According to LAK on r2SCAN geometries, an O atom (bonded to 1 In and 2 Ga; 2.87 Å from the defect) at an O vacancy holding one H (charge +1; as H on metal; the missing O was bonded to 2 In and 1 Ga; nearest metals Ga at 1.5 Å, In at 2.2 Å, In at 2.7 Å, Ga at 3.5 Å and Ga at 3.6 Å) in a-InGaZnO4 (cooling rate 270 K/ps) (remark: such values missed their lab check; a learned potential made the glass) has a ¹⁷O NMR quadrupolar coupling parameter C_Q of 5.29 MHz.